DFT results

lithium copper bismuth telluride (LiCu3Bi8Te2) in R3m by r²SCAN+rVV10 => density 8.67 g/cm^3, decomposition energy ΔE_d (compound minus competing phases) 82 meV/atom, crystal binding energy relative to isolated atoms 2.91 eV atom⁻¹, N(E_F) 0.07 per eV per atom
LiSr2ScB4O10 in P21/c by DFT (r2SCAN) => density 3.57 g/cm^3, decomposition energy ΔE_d (compound minus competing phases) -3 meV/atom, crystal binding energy relative to isolated atoms 6.47 eV atom⁻¹
barium zirconium tungsten oxide (Ba2ZrWO6) in Fm-3m by DFT (r2SCAN) => density 7.62 g/cm^3, decomposition energy ΔE_d (compound minus competing phases) 80 meV/atom, crystal binding energy relative to isolated atoms 6.56 eV atom⁻¹, N(E_F) 0.23 per eV per atom
SrBeGe in P63/mmc by DFT (PBEsol) => density 4.39 g/cm^3, N(E_F) 0.28 per eV per atom
Cs3CuSiTe4 in P21/c by DFT (r2SCAN) => density 4.31 g/cm^3, decomposition energy ΔE_d (compound minus competing phases) 78 meV/atom, crystal binding energy relative to isolated atoms 2.94 eV atom⁻¹
barium aluminum germanide (BaAlGe) in P63/mmc by DFT (r2SCAN) => density 4.62 g/cm^3, decomposition energy ΔE_d (compound minus competing phases) -26 meV/atom, crystal binding energy relative to isolated atoms 3.75 eV atom⁻¹, N(E_F) 0.45 per eV per atom
Mo2Tc intermetallic in I4/mmm, treated as non-magnetic by DFT (r2SCAN) => density 10.53 g/cm^3, crystal binding energy relative to isolated atoms 5.78 eV atom⁻¹, N(E_F) 0.857 per eV per atom
Te7S2 in P-3m1 by r²SCAN+rVV10 => density 5.85 g/cm^3, decomposition energy ΔE_d (compound minus competing phases) 94 meV/atom, crystal binding energy relative to isolated atoms 2.54 eV atom⁻¹, N(E_F) 0.05 per eV per atom
Ta10Sb5As2Te in Pm by r²SCAN+rVV10 => density 12.34 g/cm^3, decomposition energy ΔE_d (compound minus competing phases) 17 meV/atom, crystal binding energy relative to isolated atoms 6.21 eV atom⁻¹, N(E_F) 0.36 per eV per atom
hafnium oxide (Hf8O15) in P1 by DFT (r2SCAN) => density 10.07 g/cm^3, decomposition energy ΔE_d (compound minus competing phases) 47 meV/atom, crystal binding energy relative to isolated atoms 7.74 eV atom⁻¹
MgS2 in Pnnm by DFT (r2SCAN) => density 2.52 g/cm^3, decomposition energy ΔE_d (compound minus competing phases) 43 meV/atom, crystal binding energy relative to isolated atoms 3.61 eV atom⁻¹
WBO3 in R-3c by r²SCAN+U => density 7.89 g/cm^3, decomposition energy ΔE_d (compound minus competing phases) 32 meV/atom
Ba3Ca5Mg2NiPt in Imm2 by DFT (r2SCAN) => density 3.66 g/cm^3, decomposition energy ΔE_d (compound minus competing phases) 77 meV/atom, crystal binding energy relative to isolated atoms 2.72 eV atom⁻¹, N(E_F) 0.79 per eV per atom
Ir2TiAl intermetallic in I4/mmm by DFT (r2SCAN) => density 13.33 g/cm^3, decomposition energy ΔE_d (compound minus competing phases) 73 meV/atom, crystal binding energy relative to isolated atoms 6.64 eV atom⁻¹, N(E_F) 0.58 per eV per atom
Ta2CP in P63/mmc by DFT (r2SCAN) => density 12.48 g/cm^3, decomposition energy ΔE_d (compound minus competing phases) 23 meV/atom, crystal binding energy relative to isolated atoms 7.56 eV atom⁻¹, N(E_F) 0.29 per eV per atom
Hf2ReAl intermetallic in Fm-3m by DFT (r2SCAN) => density 13.14 g/cm^3, decomposition energy ΔE_d (compound minus competing phases) 74 meV/atom, crystal binding energy relative to isolated atoms 6.37 eV atom⁻¹, N(E_F) 0.33 per eV per atom
rock-salt YBi by r²SCAN+rVV10 => density 7.94 g/cm^3, crystal binding energy relative to isolated atoms 4.59 eV atom⁻¹, N(E_F) 0.115 per eV per atom
La2NiSe2S2 in I4/mmm by DFT (PBEsol) => density 6.18 g/cm^3, decomposition energy ΔE_d (compound minus competing phases) 42 meV/atom, N(E_F) 0.26 per eV per atom
Zn8(NH2)8ClF7 in P1 by DFT (r2SCAN) => density 3.24 g/cm^3, decomposition energy ΔE_d (compound minus competing phases) 9 meV/atom, crystal binding energy relative to isolated atoms 3.37 eV atom⁻¹
Lu2ScGaO6 in P21/c by DFT (r2SCAN) => density 8.26 g/cm^3, decomposition energy ΔE_d (compound minus competing phases) 43 meV/atom, crystal binding energy relative to isolated atoms 6.65 eV atom⁻¹
MgZnMnTi3O8 in R3m by DFT (r2SCAN) => density 4.53 g/cm^3, crystal binding energy relative to isolated atoms 5.90 eV atom⁻¹, N(E_F) 0.208 per eV per atom
aluminum tantalum sulfide (AlTa4S8) in F-43m by r²SCAN+rVV10 => density 6.82 g/cm^3, decomposition energy ΔE_d (compound minus competing phases) 55 meV/atom, crystal binding energy relative to isolated atoms 5.94 eV atom⁻¹, N(E_F) 0.42 per eV per atom
PbLaBi3Nb2O11Te in P21 by DFT (r2SCAN) => density 8.19 g/cm^3, crystal binding energy relative to isolated atoms 5.32 eV atom⁻¹
In3Ga4 in Pbcm by DFT (r2SCAN) => density 6.78 g/cm^3, crystal binding energy relative to isolated atoms 2.57 eV atom⁻¹, N(E_F) 0.38 per eV per atom